First-principles data

AuIn17Se27 (gold indium selenide) (space group P1) | r2SCAN+rVV10 | V/N: 26.3 Å³ per atom